Simulation summary

Crystal; Space group; Case; Theory; Remark; Result
Hf10 Sb4 Sn1 V1; C2, #5; substitutional bismuth on the antimony site, on 1 of 8 sublattice sites; optB86b-vdW; -; density of states within about 0.4 eV of the Fermi level 0.820 states/eV per atom
Mo1 Nb2 Re1 S8; Imm2, #44; substitutional bismuth on the sulfur site (site 3 of 4), on 1 of 16 sublattice sites; r2SCAN-L; doubtful: the average over energy may be far from the value at the Fermi level itself, and can even change the other way; density of states within about 0.4 eV of the Fermi level 0.537 states/eV per atom
Fe4 Ga2 Ni1; R-3m, #166; -; PBEsol; -; "density of states within about 0.4 eV of the Fermi level 0.555 states/eV per atom; spin polarisation near the Fermi level 4.16 %; largest spin moment on one atom 2.209 μB"
Sc5CSe4; I4/m; -; HSE06; -; density of states within about 0.4 eV of the Fermi level 0.388 states/eV per atom
B2 Fe1 Mn2; P4/mbm, #127; neutral manganese monovacancy, supercell size: 40 atoms; PBEsol; -; "density of states within about 0.4 eV of the Fermi level 0.817 states/eV per atom; spin polarisation near the Fermi level 13.08 %; net spin moment of the cell 32.24 μB; largest spin moment on one atom 1.600 μB"
Sc3 Zr1; P-6m2, #187; substitutional sodium on the zirconium site, on 1 of 9 sublattice sites; HSE06; -; density of states within about 0.4 eV of the Fermi level 1.209 states/eV per atom
Ni12 Pt1 Sb3; P4/mmm, #123; -; PBEsol; -; "density of states within about 0.4 eV of the Fermi level 1.167 states/eV per atom; shear modulus (Hill average) 83.46 GPa; Young's modulus (Hill average) 220.4 GPa; elastic constant C11 293.9 GPa; elastic constant C12 154.9 GPa; elastic constant C13 163.9 GPa"
Pt2B; P63/mmc; Ru substituting for Pt, 1 in 16; PBEsol; -; density of states within about 0.4 eV of the Fermi level 0.510 states/eV per atom
CdI2-type TiTe2; -; substitutional tantalum on the titanium site, on 1 of 9 sublattice sites; r2SCAN+D3(BJ); -; density of states within about 0.4 eV of the Fermi level 0.479 states/eV per atom
P3 Te4 Y8 Zn1; R-3m, #166; -; r2SCAN-L; -; density of states within about 0.4 eV of the Fermi level 0.436 states/eV per atom
Ge3 Y5; P63/mcm, #193; substitutional silver on the germanium site, on 1 of 12 sublattice sites; vdW-DF2; -; density of states within about 0.4 eV of the Fermi level 0.725 states/eV per atom
full-Heusler FeCo2Ge; -; substitutional platinum on the germanium site, on 1 of 8 sublattice sites; PBEsol; -; "density of states within about 0.4 eV of the Fermi level 0.923 states/eV per atom; spin polarisation near the Fermi level -55.58 %; net spin moment of the cell 42.63 μB; largest spin moment on one atom 2.832 μB"